Calculated properties

r²SCAN on r²SCAN+rVV10 geometries predicts that a Ti atom (in F2HOTi; bonded to 2 F and O, and to 2 O of the surface) of the adsorbed product of the step O-TiF3* + H2O → O-TiF2(OH)* + HF (earlier: TiF4 binds at O-H and loses F as HF) on TiO2(001) (anatase, hydroxylated, terminal OH at 4.7 nm⁻²) (adsorbed at an areal density of 0.78/nm²) (remark: the real surface's full reconstruction is left out; the product may have lower forms) has a ground-state partial charge on Ti from Bader analysis of 2.36 e.

r2SCAN predicts that an added Ti atom in VN [P-6m2] (having taken the site of one V, which it pushed off) has a partial charge on titanium from Bader analysis of 1.66 e, a magnetic moment on the Ti atom of 0 Bohr magnetons, an Ω_rel of 21.4 Å³, a closest Ti-N contact of 2.05 Å and a closest Ti-V contact of 2.63 Å.

r2SCAN gives titanium at an interstitial site (Ti_i) in tantalum hemicarbide (Ta2C) [P-3m1] a partial charge on titanium from Bader analysis of 0.12 e, a magnetic moment on the Ti atom of 0 Bohr magnetons, an Ω_rel of 19.1 Å³, a closest Ti-Ta contact of 2.39 Å and a closest Ti-C contact of 2.39 Å.

r²SCAN+rVV10 gives one Ti atom on free-standing pristine monolayer 1H-WSe2, at 4% biaxial tension (where it lands) a Bader partial charge of titanium of 1.12 e, a shortest titanium–selenium distance of 2.55 Å and a shortest titanium–tungsten distance of 3.01 Å.

r²SCAN on r²SCAN+rVV10 geometries gives a surface Ti atom (bonded to 5 N, and to O of the adsorbate; 0.1 Å above the adsorbate-free surface's top heavy atom; one of 2 alike) beside intact adsorbed SO2 on clean (100) surface of TiN (adsorbed at an areal density of 0.86/nm²) a ground-state partial charge on Ti from Bader analysis of 1.98 e and a net Bader charge of the core-ionized titanium atom, core-hole charge included of 1.60 e.